According to PW6B95-D3(BJ)//ωB97X-D3(BJ), the homogeneous gas reaction in which Ta(CH3)3Br2 and Al(CH3)3 swap ligands to yield Ta(CH3)4Br and Al(CH3)2Br (remark: not checked against measurements) has a reaction enthalpy at 298 K of 21.8 kJ/mol.
At the HSE06 on r²SCAN geometries level, an O atom (bonded to 3 Ga and 1 Zn; 3.83 Å from the defect) at interstitial H (charge +1; as a hydroxyl; nearest metals Ga at 2.5 Å, Ga at 2.6 Å, Ga at 3.1 Å, Ga at 3.4 Å and Ga at 3.5 Å) in a-GaZnO (Ga:Zn = 5:1) (remark: such values missed their lab check; a learned potential made the glass) shows a quadrupole coupling C_Q of ¹⁷O of 3.92 MHz.
According to PBEsol ΔSCF on HSE06 geometries, an O atom (bonded to 2 Si at 1.62 to 1.63 Å with an angle of 146°; 4.3 Å from the defect's centre; 3.6 Å into the amorphous SiO2 from the interface) at an O vacancy (charge +2; 6.2 Å into the amorphous SiO2 from the interface) in a stack of m-phase HfO2(001) on an amorphous SiO2 layer (remark: atoms' shifts narrowly missed their lab check; one small model of the interface; includes a wider rearrangement of the stack; atoms move off their sites; includes this model's interface dipole) has a final-state (screening) part of the O 1s shift (relative to the mean line inside the monoclinic HfO2 without the defect) of 1.48 eV.
According to r²SCAN+rVV10//rev-vdW-DF2, the reaction 2 Ni(iPr-dad)2(g) + 3 Al(CH3CH(CH2)CH3)3(g) → Ni2Al3(s) + 9 CH3C(CH2)CH3(g) + 8 CH3CCH(g) + 8 HCN(g) + 33/2 H2(g) (iPr-dad: 1,4-diisopropyl-1,4-diazabutadiene) (remark: this method missed its lab check, putting depositions too far uphill) has an electronic reaction energy of 39.25 eV, a reaction free energy with each gas at 1 bar (200 °C) of 7.38 eV, a reaction free energy with each gas at 1 bar (300 °C) of 1.84 eV and a reaction free energy with each gas at 1 bar (400 °C) of -3.73 eV.
According to PBEsol on HSE06 geometries, In on the P site (In(P)) in InP (charge +2, spin 1, about C3v symmetry, nucleus: P with 4 In at 2.52 to 2.57 Å, 4.3 Å from the atom with the most spin, mean of 6 alike) (remark: the ground state is unsure) has a net spin on the atom (in its Voronoi cell) of 0.062 electrons.
At the HSE06-D3(BJ)//r²SCAN+rVV10 level, the reaction SiH3* → SiH2* + H* (further dissociation; following SiH3(NiPr2) → SiH3* + NiPr2*; the grafted Si is bonded to one O of the surface) on clean (-111) face of m-HfO2 (1.31 nm² cell) (remark: not checked against measurements) shows a reaction energy of 0.64 eV and a reaction energy (to the product, at the best site found) of -0.26 eV.
According to r²SCAN+rVV10, the reaction H* + H* → H2(g) (recombinative desorption) at two neighbouring top atoms (Al-H and Al-H) on hydrogen-covered AlN(0001) (H on three top atoms in four, 1.00 nm² cell) (remark: its k-points omit Γ, so the gap may be too wide) has a highest occupied level of the slab (before the step, relative to vacuum) of -8.14 eV, a lowest unoccupied level of the slab (before the step, relative to vacuum) of -4.12 eV, a highest occupied level of the slab (after the step, with any gaseous product gone, relative to vacuum) of -5.60 eV and a lowest unoccupied level of the slab (after the step, with any gaseous product gone, relative to vacuum) of -4.24 eV.
At the r²SCAN level, a Ga atom (bonded to 4 O; 3.90 Å from the defect) at an O vacancy holding one H (charge +1; as H on metal; the missing O was bonded to 1 Ga and 2 Zn; nearest metals Zn at 1.7 Å, Zn at 2.0 Å, Ga at 2.9 Å, Ga at 3.0 Å and Ga at 3.4 Å) in amorphous Ga-Zn oxide (Ga:Zn = 1:1) (remark: not checked against measurements; a learned potential made the glass; without the cell's charged background, about 0.2 eV higher per unit of positive charge; with the core hole its sign may differ) shows an initial-state Ga 1s binding-energy shift (relative to its element's mean in the defect-free film) of -0.08 eV and an initial-state Ga 1s binding-energy shift (relative to the same atom without the defect) of -0.15 eV.
According to r²SCAN+rVV10, a perovskite BaZrO3 supercell of 8 formula units with 1 Zr replaced by Mg and another 1 by W (lowest arrangement found, stress-free, space group C2/m) (remark: not checked against measurements; its symmetry isn't settled) has a share of O in the valence band edge of 0.98, a share of W in the conduction band edge of 0.58, a share of Zr in the conduction band edge of 0.23 and a share of O in the conduction band edge of 0.17.
At the rev-vdW-DF2 level, the reaction Ir(MeCp)(cod)* → Ir(MeCp)* + cod* on Ir(111) precovered with 5.0 O per nm² (1.61 nm² cell, cod: 1,5-cyclooctadiene) (remark: this method missed its lab check on clean surfaces' barriers; the barrier may be too high, as the path starts above the reactants' lowest state; DFT didn't follow the whole path) shows an activation barrier from the adsorbed reactant of 2.27 eV and an energy of the transition state relative to the gas-phase reactant of 0.77 eV.
At the LAK on r²SCAN geometries level, an H atom (of a hydroxyl; nearest O at 0.985 and 1.76 Å; its O has Ga at 1.89 Å (which has 4 O), Ga at 2.05 Å (5 O)) at interstitial H (charge -1; as a hydroxyl; nearest metals Ga at 2.3 Å, Ga at 2.3 Å, Ga at 2.4 Å, Ga at 2.5 Å and Ga at 2.9 Å) in Ga2O3 (amorphous) (remark: such values missed their lab check, which had only other elements; a learned potential made the glass; metals trap two of the electrons; includes a lasting rearrangement of the glass) shows a quadrupole coupling C_Q of ²H of 0.221 MHz and a field-gradient asymmetry η of 0.12.
At the harmonic transition-state theory on rev-vdW-DF2 level, the reaction CHCCHCC* → CHCC* + CHC* on Al-terminated NiAl(100) (remark: this method missed its lab check on barriers; the barrier may be too low, as DFT didn't follow the whole path) shows a log10 of the forward rate constant in s⁻¹ (200 °C) of -1.7, a log10 of the forward rate constant in s⁻¹ (300 °C) of 0.8, a log10 of the forward rate constant in s⁻¹ (400 °C) of 2.6 and a log10 of the backward rate constant in s⁻¹ (300 °C, per site at unit coverages) of 0.6.
At the optB88-vdW//rev-vdW-DF2 level, SiHCl3(ads) → SiHCl2(ads) + Cl(ads) on NbSi2(10-12) (Si termination, Si precoverage 13.7 nm⁻²) (1.53 nm² cell) (remark: the same calculation in rev-vdW-DF2 missed its lab check on clean surfaces' barriers; the layer has a lower arrangement that the search missed; the clean surface's value is doubtful; it binds differently on the clean surface) shows an energy of the transition state less that on the clean surface, both relative to the gas of 0.60 eV.
At the PBE0-D3(BJ)//ωB97X-D3(BJ) level, the gas-phase dissociative ionization e⁻ + FeCp(SiH3)(CO)2 → Fe(SiH3)(CO)2⁺ (rearranged) + Cp + 2 e⁻ (remark: not checked against measurements; the double hybrid and the other functionals disagree) shows a thermochemical threshold energy at 0 K of 11.23 eV.
According to PBEsol, P in place of Cu at a Σ5 symmetric tilt grain boundary in FCC Cu (boundary plane (210), tilt axis [001]) (one P atom per 0.14 nm² of boundary, pulled along its normal at 0 K with the lateral lattice held, 30-site bicrystal 3.6 Å across at its narrowest with boundaries 12 Å apart) (remark: not checked against measurements; usually a few % past an instability) has an ideal tensile strength (the highest normal stress) of 16.4 GPa.
At the r²SCAN+rVV10 level, an isolated slab with 6 metal-atom layers built from bulk P21/c Hf0.5Zr0.5O2 in the (001) orientation (Hf and Zr in alternate planes, 2×1 cell, bare, doped with 1 Be for Hf and 1 O vacancy per 53 Å² cell, dopants in the second cation layer at the face with the lower vacuum level before doping) (remark: not checked against measurements) shows a mean change on doping in the bond vectors of cation layer 1 (counted from the face with the higher vacuum level before doping) of 0.05 Å, a mean change on doping in the bond vectors of cation layer 2 (counted from the face with the higher vacuum level before doping) of 0.06 Å, a mean change on doping in the bond vectors of cation layer 3 (counted from the face with the higher vacuum level before doping) of 0.10 Å, a mean change on doping in the bond vectors of cation layer 4 (counted from the face with the higher vacuum level before doping) of 0.23 Å, a mean change on doping in the bond vectors of cation layer 5 (counted from the face with the higher vacuum level before doping) of 0.73 Å and a mean change on doping in the bond vectors of cation layer 6 (counted from the face with the higher vacuum level before doping) of 0.75 Å.
At the ωB97M-V//r²SCAN+rVV10 level, the reaction O-Fe(iPr-amd)* + HCOOH → O-Fe(O2CH)* + HiPr-amd (co-reactant's ligand exchange; following O-H* + Fe(iPr-amd)2 → O-Fe(iPr-amd)* + HiPr-amd; the grafted Fe is bonded to one O and one OH of the surface; iPr-amd = N,N'-diisopropylacetamidinato) on α-cristobalite SiO2(101) terminated by 4.9 non-geminal single silanol groups per nm² (1.63 nm² cell) (remark: not checked against measurements) shows an adsorption energy before reaction (negative if bound) of -0.63 eV, a reaction energy (from the separated reactants to the separated products) of 0.12 eV, a reaction energy (from the separated reactants to the separated products, at the best site found) of -0.10 eV, a reaction energy (from the separated reactants to the adsorbed products, before desorption) of -1.23 eV and a desorption energy of the gaseous product of 1.35 eV.
At the optB88-vdW on rev-vdW-DF2 geometries level, an ordered monolayer of the phosphonic acid C18H39O3P (R-PO(OH)2 → RPO3H* + H*, R = octadecyl, H* on a surface anion) on pristine RuO2(110) (5.1 molecules per nm², 2 per cell) (remark: not checked against measurements; r2SCAN+rVV10's magnetism here may be an artefact; not every molecule is bonded to the surface; protons moved, so the layer isn't quite the equation's product; without spin, though the layer may be magnetic) shows a reaction energy per molecule (from the uncoated surface and the gas, negative if favourable) of -4.54 eV.
According to PBEsol, the band of the antisymmetric N-C stretch of CH3 bonded to N (mixed with the rock of CH3 bonded to N; the lower in wavenumber of 2 such; one mode per cell) at the reacting site after the step SiMe3* → SiMe2* + Me* (earlier: SiMe3(NMe2) dissociates at its bond to NMe2) on clean Al(111) (1.1 nm² cell) (remark: not checked against measurements; the product may have lower forms) has an infrared intensity (per cell, field normal to the surface) of 0.0 km/mol.
According to HSE06 ΔSCF on r²SCAN+rVV10 geometries, a surface As atom (bonded to 3 Ga, and to Ti of the adsorbate; 0.4 Å below the adsorbate-free surface's top heavy atom) beside intact adsorbed TiCl4 on clean GaAs(110) surface (coverage 0.74 per nm²) (remark: its lab check passed, but had no case like this; its calibration, in a metal, may not carry over) has a core-level As 3d5/2 binding energy (from the vacuum level of the adsorbate-free surface, calibrated to one measured line) of 45.94 eV.
At the r²SCAN level, an O atom (bonded to 2 Ga and 1 Zn; 3.52 Å from the defect) at an O vacancy (charge 0; the missing O was bonded to 3 Ga and 1 Zn; nearest metals Ga at 1.4 Å, Ga at 1.8 Å, Ga at 2.4 Å, Zn at 2.5 Å and Ga at 3.7 Å) in amorphous In-Ga-Zn oxide (In:Ga:Zn = 1:4:1) (remark: such values missed their lab check; a learned potential made the glass) shows a quadrupole coupling C_Q of ¹⁷O of -4.99 MHz and a field-gradient asymmetry η of 0.73.
According to HSE06 ΔSCF on r²SCAN geometries, a C atom occupying an O lattice site adjacent to a Ta atom occupying a Hf lattice site (C(O)–Ta(Hf)) in HfZrO4 (Pc) (polar orthorhombic phase, Hf and Zr in alternate (001) planes, charge -3, on the O site with 2 Hf at 2.13 to 2.25 Å and 2 Zr at 2.13 to 2.26 Å, atom: C with 1 Ta at 1.98 Å, 2 Zr at 2.14 to 2.17 Å and 1 Hf at 2.20 Å, part of the defect) (remark: such values missed their lab check) has a core-level C 1s binding-energy shift (relative to C on O's site at charge -2) of 0.34 eV.
At the optB88-vdW//rev-vdW-DF2 level, the bond-breaking step that turns adsorbed CH3CC into adsorbed CH2CC plus hydrogen adatom on Si/Ti-terminated Ti5Si3(0001) (remark: the same calculation in rev-vdW-DF2 missed its lab check; the program warned about an electronic state) shows an activation barrier from the adsorbed reactant of 1.48 eV.
At the DD-RSH-CAM level, a vanadium atom occupying an Al lattice site in Al4Sb3As (P-43m) (an ordered alloy) shows a distance from the V atom to its nearest neighbour, As (charge 0) of 2.53 Å, a displacement of the V atom from the lattice site (charge 0) of 0.09 Å, a distance from the V atom to its nearest neighbour, As (charge -1) of 2.57 Å and a displacement of the V atom from the lattice site (charge -1) of 0.27 Å.